First-principles data

When the reaction (O)2Ti(OiPr)2* + H2O → (O)2Ti(OH)(OiPr)* + iPrOH (co-reactant's ligand exchange; following O-H* + Ti(OiPr)4 → O-Ti(OiPr)3* + iPrOH and then O-H* + O-Ti(OiPr)3* → (O)2Ti(OiPr)2* + iPrOH; the grafted Ti is bonded to two O of the surface) on hydroxylated anatase TiO<sub>2</sub>(001), OH_t density = 4.7 nm⁻² (t = terminal) (lateral cell area of 1.28 nm²) is calculated with r2SCAN+rVV10, the d_Ti-O (new bond, final state) is 1.83 Å and the d_H-O (new bond, final state) is 0.97 Å.
We ran r2SCAN+rVV10 on the reaction Zr-O-H* + Ti(OMe)4 → Zr-O-Ti(OMe)3* + MeOH (next cycle's ligand exchange; following O-H* + ZrCl4 → O-ZrCl3* + HCl and then O-ZrCl3* + H2O → O-ZrCl2(OH)* + HCl and then O-ZrCl2(OH)* + H2O → O-ZrCl(OH)2* + HCl and then O-ZrCl(OH)2* + H2O → O-Zr(OH)3* + HCl; the grafted Zr is bonded to one O and one OH of the surface) on α-cristobalite SiO<sub>2</sub>(101) at a hydroxyl coverage of 4.9 nm⁻² (one OH per silanol Si) (lateral cell size 1.63 nm²) and found that its d_Ti–O (newly formed bond, final state) is 1.75 Å.
We ran r2SCAN+rVV10 on the reaction O-H* + Ti(OiPr)4 → O-Ti(OiPr)3* + iPrOH (first ligand exchange) on hydroxylated wz-ZnO(0001) with 5.6 bridging OH per nm² (lateral cell area of 1.08 nm²) (remark: the polar slab has an unscreened field) and found that its d_Ti-O (new bond, final state) is 2.12 Å.